DFT results

[hybrid DFT (HSE06)] monoclinic Rb₂GeF₂Cl₄ (C2/m): ΔEf = -1.93 eV/atom
[DFT (PBEsol)] ZnTiN2 (I-42d): elastic stiffness coefficient c13 = 149.8 GPa, elastic stiffness coefficient c33 = 228.6 GPa, elastic stiffness coefficient c44 = 80.22 GPa, polycrystalline Poisson's ratio ν (Hill average) = 0.348, longitudinal wave velocity of the polycrystalline aggregate = 7.080 km/s, S-wave velocity of the polycrystalline material = 3.416 km/s
[r2SCAN+D3(BJ)-ATM] trigonal HfSn₄S₆Se₄ (P3m1), biaxial ε∥ = +1.5%, (0001) plane: volume per atom = 24.7 Å3/atom
[MACE-MPA-0 (machine-learned potential)] BaSr4N2Te2 (C2/m): incompressibility = 24 GPa
[PET-MAD-S 1.6+D3(BJ) (machine-learned potential)] rhombohedral FrBe₂BO₃F₂ (R32): elastic stiffness coefficient c44 = 20.76 GPa, polycrystalline Poisson's ratio ν (Hill average) = 0.273, longitudinal wave velocity of the polycrystalline aggregate = 5.060 km/s, S-wave velocity of the polycrystalline material = 2.829 km/s, θD^el = 388.5 K
[r2SCAN-L] tetragonal HfRu₂B₂ (I4/mmm), at 8 gigapascals: mean density of states in a window of roughly ±0.2 eV centred on EF = 0.602 states/eV per atom
[BEEF-vdW] rhombohedral Sc₄Au₃ (R3̄m) (remark: doubtful: it includes the strain energy of another functional's geometry): ΔEf = -0.55 eV/atom
[evGW0@r2SCAN] trigonal Ba₂SrTe₃ (P3̄m1): calculated energy gap = 3.06 eV
[OFR2] tetragonal TaPd₂In (P4/mmm): mean density of states in a window of roughly ±0.2 eV centred on EF = 0.651 states/eV per atom, average Fermi velocity = 4.929 10⁵ m/s
[r2SCAN+D3(BJ)-ATM] tetragonal Tl₄GeBi₂S (I4̄2m): mean density of states in a window of roughly ±0.2 eV centred on EF = 0.171 states/eV per atom
[TM] Mn2Pb (P63/mmc) (remark: doubtful: it includes the strain energy of another functional's geometry): ΔEf = 0.43 eV/atom
[r2SCAN-L] PtPd2Ga (P4/mmm): volume per atom = 15.1 Å3/atom